GGA-PBEsol run on Lu2ScAlO6 (space group C2/m), -1.5% uniaxial strain along [010] finished: effective mass of electrons = 0.56 mₑ